Computed values

r2SCAN run on Cu4Ba3Si4 (C2/m, monoclinic) finished: real permittivity ε′ at 633 nm = -3.1, imaginary permittivity ε″ at 633 nm = 12
r2SCAN run on SrMgAg2Al (I-4m2) finished: real permittivity ε′ at 633 nm = -18, imaginary permittivity ε″ at 633 nm = 8.4
r2SCAN run on BaAuZn2Al (I4mm) finished: real permittivity ε′ at 633 nm = -16, imaginary permittivity ε″ at 633 nm = 20
r2SCAN run on Mn8La21C12Sb7 (Fm-3m, cubic) finished: real permittivity ε′ at 633 nm = 5.9, imaginary permittivity ε″ at 633 nm = 11
r2SCAN+rVV10 run on YCBr (C2/m, monoclinic) finished: real permittivity ε′ at 633 nm = 1.6, imaginary permittivity ε″ at 633 nm = 0.48
r2SCAN run on Pt8Ti2Ge (Immm, orthorhombic) finished: real permittivity ε′ at 633 nm = 12, imaginary permittivity ε″ at 633 nm = 32
r2SCAN run on InNi2Lu2 (P4/mbm, tetragonal) finished: real permittivity ε′ at 633 nm = -3.3, imaginary permittivity ε″ at 633 nm = 17
r2SCAN run on Pd8Sb2As (C2/m, monoclinic) finished: real permittivity ε′ at 633 nm = -3.8, imaginary permittivity ε″ at 633 nm = 16
r2SCAN run on LaYPd2Ga2 (P-3m1) finished: real permittivity ε′ at 633 nm = -4.5, imaginary permittivity ε″ at 633 nm = 9.5
r2SCAN run on RuCo3Sc2 (P6_3/mmc, hexagonal) finished: real permittivity ε′ at 633 nm = -3.1, imaginary permittivity ε″ at 633 nm = 26
r2SCAN run on PdMg5 (P4/mmm, tetragonal) finished: real permittivity ε′ at 633 nm = -28, imaginary permittivity ε″ at 633 nm = 13
r2SCAN run on RhMnGe (P6_3/mmc, hexagonal) finished: real permittivity ε′ at 633 nm = -0.59, imaginary permittivity ε″ at 633 nm = 15